According to SCAN+rVV10, La2ScInO6 (space group C2/m) (remark: doubtful: it includes the strain energy of another functional's geometry) has a formation energy per atom of -3.42 eV per atom.

According to OFR2, TaO (space group P4/nmm) has a formation energy per atom of -1.76 eV per atom.

According to TPSS, Cs₄KP₂Rb (space group P6̄m2) (remark: doubtful: it includes the strain energy of another functional's geometry) has a formation energy per atom of -0.20 eV per atom.

Experimentally, HfSi (Pnma) has a formation enthalpy of -142.26 kJ/mol. At the PBEsol level, FeB-type HfSi (space group Pnma) shows a formation energy per atom of -0.90 eV per atom.

At the r2SCAN level, MgO₄V₂ (space group Cmcm) (ferromagnetic) shows a formation energy per atom of -2.66 eV per atom.

According to r2SCAN, Ca₃In₁₆Mg (space group Pm) (remark: doubtful: it includes the strain energy of another functional's geometry) has a formation energy per atom of -0.20 eV per atom.

At the BEEF-vdW level, FeIrPt₆ (space group P3̄m1) (remark: doubtful: it includes the strain energy of another functional's geometry) shows a formation energy per atom of 0.00 eV per atom.

According to r2SCAN, AsHfSbTi (space group P3m1) (25% unlike-species pairs, P3m1 ordering) has a formation energy per atom of -0.80 eV per atom.

At the r2SCAN level, Cu4PbGeS4Se2 (space group Cm) shows a formation energy per atom of -0.35 eV per atom.

According to PBEsol, B₂Ba₂MnO₆ (space group C2/m) (ferromagnetic) has a formation energy per atom of -2.56 eV per atom.

At the PBEsol level, FeMnNi₂ (space group Pmm2) shows a formation energy per atom of 0.01 eV per atom.

According to PBEsol, LiO₆OsSc₂ (space group P2₁/c) has a formation energy per atom of -2.46 eV per atom.

At the r2SCAN level, Ni3Au8 (space group C2/m) shows a formation energy per atom of 0.09 eV per atom.

At the r²SCAN+rVV10 level, AlGa₃Sn₄Te₄ (space group Pm) shows a formation energy per atom of -0.21 eV per atom.

According to HSE06, AgScTe2 (space group I-42d) has a formation energy per atom of -0.84 eV per atom.

At the r2SCAN level, Co₃Ni₃Ru₂Ta₂Ti₂ (space group P1) shows a formation energy per atom of -0.19 eV per atom.